Ti substituting for Al at the Σ3 (111)[1-10] symmetric tilt grain boundary in CsCl-type RuAl, substituting on the most compressed Al site, one solute atom per 0.62 nm²
functional: DFT-r2SCAN
remark: not checked against measurements
energy of the segregated solute minus that of the solute on a substitutional site in bulk RuAl: 0.27 eV

Si occupying Al sites at the coincidence-lattice interface of RuAl(110) against Ti-terminated TiN(111), substituting for Al 1.5 Å from the interface plane, one solute atom per 1.64 nm², matched at 13:21 surface cells, rotated by 11.3°, TiN strained by 1.7% and -1.2%
functional: DFT-r2SCAN
remark: not checked against measurements; an idealized interface, with no sites tried inside the TiN
energy of the segregated solute minus that of the solute on a substitutional site in bulk RuAl: -0.27 eV